Compound; Case; Theory; Remark; ΔE for filling V_O with ½Cl₂ (q = 0 → +1, E_F = E_CBM, negative if favorable) [eV]; ΔE for filling V_O with ½Cl₂ (q = +2 → +1, E_F = E_CBM, negative if favorable) [eV]
Cl on O's site in amorphous InGaZnO4 (cooled at 3 K/ps); at an O site originally bonded to Ga at 1.84 Å, In at 2.06 Å, In at 2.12 Å; HSE06 (relaxed in HSE06); "a learned potential made the glass; not checked against measurements; one site in one model"; -1.21; -1.38